Simulation summary

amorphous Si2N2O with 1.7 NH2, 3.4 OH and 3.4 NH per nm², O atom (in C2HF3O2; bonded to H and C; accepting an H bond from O) of reacted CF3COOH (inserted into a surface Si-N bond), coverage 0.85 per nm² by r2SCAN+rVV10 (remark: one small patch, and a learned potential made the glass; the surface is metastable, as it has a lower form; other products may be lower) => interatomic distance between bonded O and H atoms 0.97 Å, interatomic distance between bonded O and C atoms 1.40 Å, H···acceptor distance of the hydrogen bond accepted from O 1.83 Å, z − z(top heavy atom of the adsorbate-free surface) 0.4 Å
α-cristobalite SiO2(101) surface with 4.9 single silanol groups per nm², O atom (in C2H7NOSb; bonded to H and Sb; accepting an H bond from O) of the adsorbed product of the step O-Sb(NMe2)2* + H2O → O-Sb(NMe2)(OH)* + HNMe2 (earlier: Sb(NMe2)3 binds at O-H and loses NMe2 as HNMe2), coverage 0.61 per nm² by r2SCAN+rVV10 (remark: the product may have lower forms) => interatomic distance between bonded O and H atoms 0.97 Å, interatomic distance between bonded O and Sb atoms 1.98 Å, H···acceptor distance of the hydrogen bond accepted from O 1.72 Å, z − z(top heavy atom of the adsorbate-free surface) 1.4 Å